Calculated properties

* SbZr₂ (I4/mmm, No. 139): r2SCAN formation energy -0.75 eV/atom
* AlAsHf₂Ni₂ (I4̄2d, No. 122): PBEsol volume 16.4 Å³/atom
* Ti4TaCo5 (P4/mmm), (110) surface, 8.2 Å film: r2SCAN (remark: doubtful) surface energy 2.39 J/m2
* HfN₆Y₅ (C2/m, No. 12): AM05 density of states within about 0.4 eV of the Fermi level 0.127 states/eV per atom
* IrMgNa₂O₄ (P2/m, No. 10), point defect N_O (6-fold site), 12.5% N: MS-B86bl (remark: doubtful) density of states within about 0.4 eV of the Fermi level 0.246 states/eV per atom, spin polarisation near the Fermi level 62.41 %, net spin moment of the cell 1.002 μB, largest spin moment on one atom 0.727 μB
* AuCuSn₂ (P3m1, No. 156), point defect In_Sn (site 4 of 8), 1 in 24: PET-MAD-S 1.6 (machine-learned potential) substitution energy -0.16 eV
* InIr (C2/m, No. 12), (1 0 0)-oriented surface, 6.5 Å film: r2SCAN (remark: doubtful: the cells may differ in a second way, such as a distortion that only some of them made, so their differences needn't come from the stated change) work function 4.10 eV
* Ti4InSnC2 (P-6m2), (11-20) surface, 4.7 Å film: r2SCAN density of states within about 0.2 eV of the Fermi level 0.687 states/eV per atom
* ScRhPtIn (I-4m2), (100) surface, 10.7 Å film: HSE12s density of states within about 0.2 eV of the Fermi level 0.345 states/eV per atom
* Ni₂Pt, (010) thin film, about 11 Å thick: PBEsol+DMFT largest lasting moment of a d shell in the paramagnet 0.576 μB, largest instantaneous moment of a d shell 1.069 μB, mass enhancement of the quasiparticles 2.147
* AsS₂Se₃Zr₄ (C2/m, No. 12): LDA (remark: doubtful: it includes the strain energy of another functional's geometry) formation energy -1.49 eV/atom
* IrLa₃Pd₂Sn₃ (P6̄2m, No. 189), (101̄0)-oriented surface, 6.5 Å film: PBEsol density of states within about 0.2 eV of the Fermi level 0.771 states/eV per atom
* AlNbO₆Sr₂ (Fm3̄m, No. 225), point defect Mo_Al, 1 in 4: r2SCAN+D3(BJ)-ATM calculated widest gap near the Fermi level 1.855 eV, calculated gap between filled and empty levels 0.560 eV
* BaLa₂Mg₃ (P4/mmm, No. 123), (1 1 0)-oriented surface, 11.3 Å film: PBEsol surface energy 0.71 J/m2
* Nb₂Ni₃Si (P6₃/mmc, No. 194), neutral point defect V_Si, 36-atom cell, from the pure elements: r2SCAN formation energy 3.94 eV
* GeS, 2D sheet: PBEsol (remark: doubtful) electron affinity 4.06 eV
* Mn2CoAl (F-43m), Au substituting for Co, 12.5% Au: r2SCAN+rVV10 net spin moment of the cell 66 μB, largest spin moment on one atom 3.786 μB
* AsNaSSe (Cc, No. 9), neutral point defect Oᵢ, 32-atom cell: OFR2 calculated widest gap near the Fermi level 0.954 eV, calculated gap between filled and empty levels 0.954 eV
* Al₄Ir₂RhTi (R3̄m, No. 166), (112̄0)-oriented surface, 6.4 Å film: PBEsol (remark: not the ground state) magnetic moment 0.00 μB/atom
* Ag2Ga2SSe3 (P1): LDA density of states within about 0.4 eV of the Fermi level 0.172 states/eV per atom
* Hf6FeGe2 (P31m), neutral Hf vacancy (14-fold site), 27-atom cell, from the pure elements: r2SCAN formation energy 2.67 eV
* Ga₃Pt₃Sc (R3̄, No. 148): r2SCAN+rVV10 volume 16.4 Å³/atom
* Al₅In₃N₆P₂ (P3m1, No. 156): r2SCAN density of states within about 0.4 eV of the Fermi level 0.053 states/eV per atom
* PdRh₄, (001) thin film, about 14 Å thick ({110} on the underlying cubic axes), with Co for the outermost Rh: HISS calculated band gap 0.00 eV